Simulation summary

Formula	Space group	Functional	Result
La5PTe5	C2/m	r²SCAN+rVV10	electrons per atom (filled shells, La 5d) 2.0; electrons per atom (filled shells, La 4f) 0.2; band centre from the Fermi level (filled shells, La 4f) -2.44 eV; electrons per atom (filled shells, P 3p) 3.8; band centre from the Fermi level (filled shells, P 3p) -2.66 eV; electrons per atom (filled shells, Te 5s) 1.6
TaCoNiRh	Pmmm	r2SCAN	electrons per atom (filled shells, Ta 5d) 3.9; band centre from the Fermi level (filled shells, Ta 5d) -3.67 eV; electrons per atom (filled shells, Co 3d) 7.8; band centre from the Fermi level (filled shells, Co 3d) -2.17 eV; electrons per atom (filled shells, Ni 3d) 8.8; band centre from the Fermi level (filled shells, Ni 3d) -2.39 eV
Bi17W3O34	P1	r²SCAN+U	electrons per atom (filled shells, Bi 6s) 1.7; band centre from the valence band top (filled shells, Bi 6s) -9.20 eV; electrons per atom (filled shells, Bi 6p) 1.4; band centre from the valence band top (filled shells, Bi 6p) -4.52 eV; electrons per atom (filled shells, W 5d) 3.1; band centre from the valence band top (filled shells, W 5d) -5.24 eV
SrPdZn2	Cmcm	r2SCAN	electrons per atom (filled shells, Pd 4d) 9.7; band centre from the Fermi level (filled shells, Pd 4d) -3.29 eV; electrons per atom (filled shells, Zn 3d) 10; band centre from the Fermi level (filled shells, Zn 3d) -7.35 eV